Calculated properties

[r²SCAN+rVV10] wurtzite-structure GaN containing 16.7 at.% zinc and 16.7 at.% hafnium relative to total cations, (0001) thin film under -2% biaxial strain, one quasirandom Ga32Zn8Hf8N48 supercell (remark: this method missed its lab check): high-frequency relative permittivity ε∞ perpendicular to c = 5.85, out-of-plane optical dielectric constant (parallel to c) = 6.12
[LDA] wurtzite-structure GaN containing 16.7 at.% calcium and 8.33 at.% niobium relative to total cations, σ = 0, single SQS configuration, Ga36Ca8Nb4N48 (remark: the same calculation in r2SCAN+rVV10 missed its lab check): high-frequency relative permittivity ε∞ perpendicular to c = 6.37, out-of-plane optical dielectric constant (parallel to c) = 6.48
[r2SCAN] neodymium-doped wurtzite GaN (8.33% of cation sites), σ = 0, single SQS configuration, Ga44Nd4N48 (remark: the same calculation in r2SCAN+rVV10 missed its lab check): high-frequency relative permittivity ε∞ perpendicular to c = 5.75, out-of-plane optical dielectric constant (parallel to c) = 5.87
[r²SCAN+rVV10] scandium-doped wurtzite GaN (16.7% of cation sites), (0001) thin film under +2% biaxial strain, one quasirandom Ga40Sc8N48 supercell (remark: this method missed its lab check): high-frequency relative permittivity ε∞ perpendicular to c = 5.72, out-of-plane optical dielectric constant (parallel to c) = 5.80
[LDA] wurtzite-structure AlN containing 16.7 at.% calcium and 16.7 at.% silicon relative to total cations, (0001) thin film under -3% biaxial strain, one quasirandom Al32Ca8Si8N48 supercell (remark: the same calculation in r2SCAN+rVV10 missed its lab check): high-frequency relative permittivity ε∞ perpendicular to c = 4.79, out-of-plane optical dielectric constant (parallel to c) = 5.01
[HSE06] wurtzite-structure GaN containing 16.7 at.% zinc and 16.7 at.% tin relative to total cations, σ = 0, single SQS configuration, Ga32Zn8Sn8N48 (remark: the same calculation in r2SCAN+rVV10 missed its lab check): high-frequency relative permittivity ε∞ perpendicular to c = 5.53, out-of-plane optical dielectric constant (parallel to c) = 5.70
[LDA] wurtzite-structure GaN containing 8.33 at.% calcium and 8.33 at.% titanium relative to total cations, (0001) thin film under +2% biaxial strain, one quasirandom Ga40Ca4Ti4N48 supercell (remark: the same calculation in r2SCAN+rVV10 missed its lab check): high-frequency relative permittivity ε∞ perpendicular to c = 6.31, out-of-plane optical dielectric constant (parallel to c) = 6.48
[PBEsol] lutetium-doped wurtzite GaN (16.7% of cation sites), σ = 0, single SQS configuration, Ga40Lu8N48 (remark: the same calculation in r2SCAN+rVV10 missed its lab check): high-frequency relative permittivity ε∞ perpendicular to c = 6.13, out-of-plane optical dielectric constant (parallel to c) = 6.31